r²SCAN run on PbSi4C3Ge2 (R3m), at 6 GPa finished: near-Fermi-level density of states (DOS, window half-width ≈ 0.2 eV) = 0.152 states/eV per atom
GGA-PBEsol run on Au3Na4 (No. 65), under biaxial strain of +1% in the (001) plane finished: near-Fermi-level density of states (DOS, window half-width ≈ 0.2 eV) = 0.265 states/eV per atom, strain energy per atom = 1.055 meV/atom, mean in-plane stress σ_∥ (positive = tensile) = 0.870 GPa
GGA-PBEsol run on HfTa2CN2 (P3m1) finished: near-Fermi-level density of states (DOS, window half-width ≈ 0.2 eV) = 0.366 states/eV per atom, intraband plasma frequency ω_p (isotropic average) = 8.156 eV, unscreened plasma energy in the basal plane = 8.323 eV, Drude plasma frequency for light polarized along c = 7.810 eV, ρ_0λ averaged over transport directions = 6.685 10⁻¹⁶ Ω m², basal-plane ρλ = 6.397 10⁻¹⁶ Ω m²
r²SCAN run on Ga2ZrSc (No. 47), biaxially strained by +2% in the (001) plane, cell otherwise fixed finished: near-Fermi-level density of states (DOS, window half-width ≈ 0.2 eV) = 0.712 states/eV per atom, ⟨v_F⟩ = 3.753 10⁵ m/s
r²SCAN run on VMoSe4 (No. 187), at the lattice parameters of MoVS4 finished: near-Fermi-level density of states (DOS, window half-width ≈ 0.2 eV) = 0.181 states/eV per atom, spin polarisation in the vicinity of the Fermi level = -44.42 %, largest on-site spin moment = 0.878 μ_B
GGA-PBE run on bcc elemental magnesium finished: near-Fermi-level density of states (DOS, window half-width ≈ 0.2 eV) = 0.436 states/eV per atom, ⟨v_F⟩ = 11.39 10⁵ m/s, single-crystal elastic constant C11 = 34.08 GPa, single-crystal elastic constant C12 = 36.38 GPa, single-crystal elastic constant C44 = 30.64 GPa
GGA-PBEsol run on Pt4GeSi3 (R3m) finished: near-Fermi-level density of states (DOS, window half-width ≈ 0.2 eV) = 0.214 states/eV per atom
TPSS run on ZnCaGeSb2 (No. 187) finished: near-Fermi-level density of states (DOS, window half-width ≈ 0.2 eV) = 0.314 states/eV per atom
GGA-PBE run on SnSi2 (I4/mmm) finished: near-Fermi-level density of states (DOS, window half-width ≈ 0.2 eV) = 0.485 states/eV per atom, ⟨v_F⟩ = 11.94 10⁵ m/s
r²SCAN run on Ir2ThSi2 (No. 129), biaxially strained by +3% in the (001) plane, cell otherwise fixed finished: near-Fermi-level density of states (DOS, window half-width ≈ 0.2 eV) = 0.449 states/eV per atom, strain energy per atom = 39.94 meV/atom, mean in-plane stress σ_∥ (positive = tensile) = 11.62 GPa
GGA-PBE run on RuFeAl2 (P4/mmm), at 6 GPa finished: near-Fermi-level density of states (DOS, window half-width ≈ 0.2 eV) = 0.901 states/eV per atom, ⟨v_F⟩ = 3.606 10⁵ m/s, spin polarisation in the vicinity of the Fermi level = -45.52 %, largest on-site spin moment = 0.786 μ_B
DFT-LDA run on bcc elemental iron (No. 229), under biaxial strain of +1% in the (001) plane finished: near-Fermi-level density of states (DOS, window half-width ≈ 0.2 eV) = 1.041 states/eV per atom, ⟨v_F⟩ = 4.157 10⁵ m/s, spin polarisation in the vicinity of the Fermi level = 31.32 %, largest on-site spin moment = 1.935 μ_B, strain energy per atom = 2.070 meV/atom, mean in-plane stress σ_∥ (positive = tensile) = 3.416 GPa; vs measured: unstrained Fe (Im-3m): ordered moment = 2.2 μB (for Fe, polarized neutron diffraction)
GGA-PBEsol run on In8CdFe (No. 21) finished: near-Fermi-level density of states (DOS, window half-width ≈ 0.2 eV) = 0.569 states/eV per atom, spin polarisation in the vicinity of the Fermi level = -28.95 %, largest on-site spin moment = 1.751 μ_B
RPBE run on Ta3Zr2C5 (No. 166), under biaxial strain of -1.2% in the (0001) plane finished: near-Fermi-level density of states (DOS, window half-width ≈ 0.2 eV) = 0.264 states/eV per atom
LAK run on Bi2GaTl (No. 123), under 1.5 GPa pressure (remark: doubtful) finished: near-Fermi-level density of states (DOS, window half-width ≈ 0.2 eV) = 0.434 states/eV per atom
WC run on InNi6As (No. 123) (remark: doubtful) finished: near-Fermi-level density of states (DOS, window half-width ≈ 0.2 eV) = 0.591 states/eV per atom
SCAN run on SnLiMg (No. 216) finished: near-Fermi-level density of states (DOS, window half-width ≈ 0.2 eV) = 0.408 states/eV per atom, ⟨v_F⟩ = 8.765 10⁵ m/s
GGA-PBE run on PbZnSc4 (No. 187) finished: near-Fermi-level density of states (DOS, window half-width ≈ 0.2 eV) = 1.386 states/eV per atom
TPSS run on nickel monosilicide (No. 59), uniaxial [100] strain of -1.5% finished: near-Fermi-level density of states (DOS, window half-width ≈ 0.2 eV) = 0.270 states/eV per atom, ⟨v_F⟩ = 5.854 10⁵ m/s, strain energy per atom = 0.714 meV/atom, uniaxial stress (tension positive) = -1.063 GPa
GGA-PBE run on Ca3Zr3Sn2C2 (P-4m2), +1% biaxial strain in the (100) plane, other dimensions held finished: near-Fermi-level density of states (DOS, window half-width ≈ 0.2 eV) = 0.546 states/eV per atom, strain energy per atom = 2.682 meV/atom, mean in-plane stress σ_∥ (positive = tensile) = 1.925 GPa
r²SCAN+rVV10 run on BiPb2PS6 (No. 12) (remark: doubtful) finished: near-Fermi-level density of states (DOS, window half-width ≈ 0.2 eV) = 0.163 states/eV per atom
GGA-PBEsol run on alpha′-InAg3 finished: near-Fermi-level density of states (DOS, window half-width ≈ 0.2 eV) = 0.290 states/eV per atom, ⟨v_F⟩ = 12.47 10⁵ m/s
GGA-PBE run on ordered InHf0.5Zr0.5Si (No. 164), at the lattice parameters of Mg2HfZrSi2 finished: near-Fermi-level density of states (DOS, window half-width ≈ 0.2 eV) = 0.780 states/eV per atom
GGA-PBEsol run on CoMnP (No. 189) finished: near-Fermi-level density of states (DOS, window half-width ≈ 0.2 eV) = 0.555 states/eV per atom, spin polarisation in the vicinity of the Fermi level = -40.13 %, largest on-site spin moment = 2.748 μ_B